Simulation summary

Formula & Symmetry & Case & Method & Structural energy difference relative to the I4/mcm form [meV atom⁻¹] \\
\hline
ordered In0.5Al0.5Te & I4/mcm & starting from the C2/c structure & DFT-PBEsol & 0 \\